*SiH$_3$N(C(CH$_3$)(NCH$_3$))(CH$_3$) → *Me-amd + *SiH$_3$ over Ru(10-15), Me-amd: N,N'-dimethylacetamidinate
functional: harmonic transition-state theory on optB88-vdW//rev-vdW-DF2
remark: the same calculation in rev-vdW-DF2 missed its lab check on barriers; it probably has a faster way to split; further bonds break past the saddle
log10 of the forward rate constant in s⁻¹ (200 °C): 4.7
log10 of the forward rate constant in s⁻¹ (300 °C): 6.2
log10 of the forward rate constant in s⁻¹ (400 °C): 7.3
log10 of the backward rate constant in s⁻¹ (300 °C, per site at unit coverages): 2.0
log10 of the reaction probability per collision from the gas (300 °C): 0.0